the reaction Rh(CH3)F5* → RhF5* + CH3* on Rh(111) was studied in rev-vdW-DF2 (remark: a much lower path may exist), where its Rh-C distance in the transition state (breaking bond) equals 2.47 Å, its magnitude of the transition state's imaginary frequency (rigid slab) equals 122 cm-1, its net Bader charge on the adsorbate in the transition state equals -1.29 e and its zero-point correction to the forward barrier equals -0.08 eV.